First-principles data

## wurtzite GaN in P63mc, Al on Ga's site next to interstitial F, charge +1
r²SCAN results
remark: such values missed their lab check, which had only other elements
initial-state Ga 2p binding-energy shift from the perfect crystal (one atom 3.0 Å from the defect's centre): 0.36 eV
initial-state Ga 2p binding-energy shift from the perfect crystal (one atom 3.2 Å from the defect's centre): 0.64 eV
initial-state Ga 2p binding-energy shift from the perfect crystal (mean over 2 atoms 3.3 Å from the defect's centre): 0.58 eV
initial-state Ga 2p binding-energy shift from the perfect crystal (one atom 3.4 Å from the defect's centre): 0.34 eV
initial-state Ga 2p binding-energy shift from the perfect crystal (mean over 2 atoms 3.5 Å from the defect's centre): 0.43 eV
initial-state Ga 2p binding-energy shift from the perfect crystal (one atom 5.3 Å from the defect's centre): 0.47 eV

## β-Ga<sub>2</sub>O<sub>3</sub>, missing Ga atom neighboring a missing O atom, charge state -1, at the Ga site (4 O neighbors at 1.84–1.87 Å), the Ga site (4 O at 1.84–1.87 Å), the O site (3 Ga at 1.84–1.94 Å) and the Ga site (4 O at 1.84–1.87 Å)
r²SCAN results
remark: such values missed their lab check, which had only other elements
initial-state Ga 2p binding-energy shift from the perfect crystal (one atom 0.9 Å from the defect's centre): -0.64 eV
initial-state Ga 2p binding-energy shift from the perfect crystal (one atom 2.4 Å from the defect's centre): -0.92 eV
initial-state Ga 2p binding-energy shift from the perfect crystal (mean over 2 atoms 5.6 Å from the defect's centre): 0.53 eV